According to PBEsol, SrTa₂Sb₂O₁₁ in Cm, No. 8 has a computed electronic band gap of 1.93 eV.

According to HSE06+D3(BJ), H3Se2 in P1 has a computed electronic band gap of 3.53 eV.

At the PBEsol level, LaYRu₂CSi₂ in Cm, No. 8 shows a computed electronic band gap of 0.00 eV.

According to HISS+SOC, CsRbPdGe₂ in P6̄m2, No. 187 has a computed electronic band gap of 0.93 eV.

According to HSE06, TaTiSi₄ in P2/c, No. 13 (under biaxial strain of -1.5% in the (100) plane) has a computed electronic band gap of 0.00 eV.

At the HSE06 level, RuBi₂ in Pnnm, No. 58 (remark: doubtful) shows a computed electronic band gap of 0.34 eV.

At the PBE0 level, Y2SnTe4 in P-1 (P-1 order) shows a computed electronic band gap of 1.82 eV.

At the HSE06 level, InGa₃AsSb₃ in Amm2, No. 38 (in the InAl₃AsSb₃ lattice) shows a computed electronic band gap of 0.44 eV.

According to SCAN0, zinc-blende SiSn has a computed electronic band gap of 1.83 eV.

At the HSE12 level, LaPdSb₂ in P4/nmm, No. 129 (in the UPdSb₂ lattice) shows a computed electronic band gap of 0.00 eV.

At the LDA+SOC level, BaTi2SnO6 in P4/mmm shows a computed electronic band gap of 1.37 eV.

At the B1WC level, CCl₂F₂ in Fdd2, No. 43 (P = 2 GPa) shows a computed electronic band gap of 7.36 eV.